Calculated properties

formula & system & theory & length of the new O-S bond in the product [Å] \\
\hline
(101) surface of α-cristobalite SiO$_{2}$ with a single-silanol density of 4.9 nm⁻² & etch step (*O)SiF3 + SF4(g) → *OSF3 + SiF4(g) (SF4 breaking the last Si-O back bond; once the site has reacted with 2 HF), 1.63 nm² cell & r2SCAN+rVV10 & 1.68 \\